{"formula": "Pd", "sg": "Fm-3m", "case": "interstitial S, most stable site, S next to 6 Pd, S taken from S2 gas", "xc": "RPBE on rescaled r2SCAN geometries", "remark": "not checked against measurements; run without spin, though r2SCAN would give the crystal moments", "solution energy without ZPE correction [eV]": -0.20, "ZPE-corrected solution energy (ZPE from r2SCAN) [eV]": -0.14}
{"formula": "Mo-atom interstitial in amorphous SiCN:H film material with hydrogen concentration of 39 at.%", "case": "charge +2, Fermi level at mid-gap, mean over cells' lowest sites", "xc": "PBEsol on r2SCAN geometries", "remark": "not checked against measurements; the glass is a bond-switching model; the glass settled further in some cells; this method may prefer other sites", "heat of solution relative to bulk Mo [eV]": 5.06, "E_sol (ref. free Mo atom) [eV]": -2.06}
{"formula": "Sr atom inserted into amorphous SiO₂", "case": "charge 0, mean over cells' lowest sites", "xc": "r2SCAN", "remark": "not checked against measurements; a learned potential made the glass", "heat of solution relative to bulk Sr [eV]": -0.68, "E_sol (ref. free Sr atom) [eV]": -2.51}
{"formula": "Al₂Cu", "sg": "I4/mcm", "case": "Ta-for-Cu substitution", "xc": "RPBE on r2SCAN geometries", "remark": "not checked against measurements", "heat of solution of tantalum (references: bulk Ta and bulk Cu) [eV]": 1.81}
{"formula": "HfB₂", "sg": "P6/mmm", "case": "Ru-for-B substitution", "xc": "PBEsol on r2SCAN geometries", "remark": "not checked against measurements; may not be converged with the cell's size", "heat of solution of ruthenium (references: bulk Ru and bulk B) [eV]": 6.29}
{"formula": "organosilicate glass (SiCOH) with 25% of its bridges as Si-CH₂-Si (Si₃₂C₁₆O₄₈H₃₂ model)", "case": "one NO molecule, at one cell's lowest site, centred 2.94 Å from the nearest atom of the undisturbed glass, closest contact N to H 2.64 Å", "xc": "r2SCAN on r2SCAN+rVV10 geometries", "remark": "not checked against measurements; the glass is a bond-switching model; the search can miss sites where the gas takes an electron or reacts", "solution energy E_sol (gas-phase reference, negative = bound) [eV]": -0.14}
{"formula": "TaC", "sg": "Fm-3m", "case": "Ge on C's site, rich limits set by the pure elements or spontaneous vacancies, ignoring other compounds", "xc": "r2SCAN", "remark": "not checked against measurements", "Ge impurity formation energy in the Ta-rich limit, referenced to bulk Ge [eV]": 3.97, "Ge impurity formation energy in the C-rich limit, referenced to bulk Ge [eV]": 4.60}
{"formula": "AlMo₃", "sg": "Pm3̄n", "case": "O in an interstitial position, most stable site, O taken from O2 gas", "xc": "r2SCAN+rVV10 on rescaled r2SCAN geometries", "remark": "not checked against measurements", "solution energy without ZPE correction [eV]": -0.13, "ZPE-corrected solution energy (ZPE from r2SCAN) [eV]": -0.07}
{"formula": "amorphous Si₄O₅N₂ network", "case": "one NO molecule, at one cell's lowest site, centred 2.94 Å from the nearest atom of the undisturbed glass, closest contact N to O 2.77 Å", "xc": "rev-vdW-DF2 on r2SCAN+rVV10 geometries", "remark": "not checked against measurements; a learned potential made the glass; the search can miss sites where the gas takes an electron or reacts", "solution energy E_sol (gas-phase reference, negative = bound) [eV]": -0.31}
{"formula": "W", "sg": "Im3̄m", "case": "F–vacancy complex, F next to 5 W, including the vacancy's formation, F taken from F2 gas", "xc": "RPBE on rescaled r2SCAN geometries", "remark": "not checked against measurements", "solution energy without ZPE correction [eV]": 2.48, "ZPE-corrected solution energy (ZPE from r2SCAN) [eV]": 2.49}
{"formula": "a-SiO₂ (normal density, bond-switching model)", "case": "one H2O molecule, at one cell's lowest site, centred 2.67 Å from the nearest atom of the undisturbed glass, closest contact H to O 1.87 Å", "xc": "PBE0-D3(BJ) on r2SCAN+rVV10 geometries", "remark": "not checked against measurements; the glass is a bond-switching model", "solution energy E_sol (gas-phase reference, negative = bound) [eV]": -0.49}
{"formula": "atomic Ru incorporated interstitially in silicon-rich a-SiN:H ([H] = 13 at.%)", "case": "charge -1, Fermi level at mid-gap, mean over cells' lowest sites", "xc": "PBEsol on r2SCAN geometries", "remark": "not checked against measurements; the glass is a bond-switching model", "heat of solution relative to bulk Ru [eV]": 1.35, "E_sol (ref. free Ru atom) [eV]": -6.42}
{"formula": "hydrogenated amorphous silicon, with 10% H (modelled as H12Si108)", "case": "one CO molecule, at one cell's lowest site, centred 2.5 Å from the nearest atom of the undisturbed glass, closest contact O to H 2.53 Å", "xc": "PBE0-D3(BJ) on r2SCAN+rVV10 geometries", "remark": "not checked against measurements; a learned potential made the glass; for the intact gas, which may also react with the glass", "solution energy E_sol (gas-phase reference, negative = bound) [eV]": -0.29}
{"formula": "Cu atom inserted into amorphous Zr₂Al₂O₇", "case": "charge 0, mean over cells' lowest sites", "xc": "DD-PBE0 on r2SCAN geometries", "remark": "not checked against measurements; a learned potential made the glass; charge or spin leaves the guest in some cells; the glass settled further in some cells", "E_sol (ref. free Cu atom) [eV]": -0.79}
{"formula": "Rh atom inserted into amorphous Ta₄N", "case": "relaxed from the largest voids, mean over sites", "xc": "RPBE on r2SCAN geometries", "remark": "not checked against measurements; a learned potential made the glass", "heat of solution relative to bulk Rh [eV]": -1.05}
{"formula": "an extra Mo atom in amorphous Zr2Al2O7", "case": "charge 0, mean over cells' lowest sites", "xc": "HSE06 on r2SCAN geometries", "remark": "not checked against measurements; a learned potential made the glass; an electronic state is unsure", "E_sol (ref. free Mo atom) [eV]": -1.58}
{"formula": "a-SiC:H with 42 at.% H (modeled as Si₄₀C₄₄H₆₀)", "case": "one Xe atom, at one cell's lowest site, centred 2.2 Å from the nearest atom of the undisturbed glass, closest contact Xe to H 2.53 Å", "xc": "r2SCAN on r2SCAN+rVV10 geometries", "remark": "not checked against measurements; the glass is a bond-switching model", "solution energy E_sol (gas-phase reference, negative = bound) [eV]": 1.11}
{"formula": "single Al impurity atom in fluorosilicate glass (FSG) (SiOF) with 7% F", "case": "charge +3, Fermi level at mid-gap, mean over cells' lowest sites", "xc": "r2SCAN+rVV10 on r2SCAN geometries", "remark": "not checked against measurements; the glass is a bond-switching model", "heat of solution relative to bulk Al [eV]": 4.12, "E_sol (ref. free Al atom) [eV]": 0.38}
{"formula": "an extra Nb atom in amorphous TiN", "case": "relaxed from the largest voids, mean over sites", "xc": "PBEsol on r2SCAN geometries", "remark": "not checked against measurements; a learned potential made the glass; the glass settled further at some sites", "heat of solution relative to bulk Nb [eV]": -0.58}
{"formula": "Si atom inserted into amorphous W₂N", "case": "relaxed from the largest voids, mean over sites", "xc": "RPBE on r2SCAN geometries", "remark": "not checked against measurements; a learned potential made the glass; the glass settled further at some sites", "heat of solution relative to bulk Si [eV]": 0.36}
{"formula": "Pt", "sg": "Fm-3m", "case": "interstitial C, most stable site, C next to 4 Pt, C taken from CH4 with release of H2", "xc": "r2SCAN+rVV10 on rescaled r2SCAN geometries", "remark": "the same calculation in r2SCAN missed its lab check on heats of solution; run without spin, though r2SCAN would give the crystal moments", "solution energy without ZPE correction [eV]": 2.92, "ZPE-corrected solution energy (ZPE from r2SCAN) [eV]": 2.38}
{"formula": "AlTiN₂", "sg": "I4₁/amd", "case": "V_Al–F complex, F next to 1 Al and 2 Ti and 4 N, one Ti atom moved from its own site to a site of Al, including the vacancy's formation, F taken from HF with release of H2, removed Al referred to the pure element", "xc": "PBEsol on rescaled r2SCAN geometries", "remark": "not checked against measurements", "solution energy without ZPE correction [eV]": 5.07, "ZPE-corrected solution energy (ZPE from r2SCAN) [eV]": 5.04}
{"formula": "Ti₅Si₃", "sg": "P6₃/mcm", "case": "Ta-for-Ti substitution, the lowest of the inequivalent sites", "xc": "optB86b-vdW on r2SCAN geometries", "remark": "not checked against measurements", "heat of solution of tantalum (references: bulk Ta and bulk Ti) [eV]": 0.33}
{"formula": "Ru", "sg": "P6₃/mmc", "case": "C in an interstitial position, most stable site, C next to 6 Ru, C taken from diamond", "xc": "RPBE on rescaled r2SCAN geometries", "remark": "the same calculation in r2SCAN missed its lab check on heats of solution", "solution energy without ZPE correction [eV]": 1.44}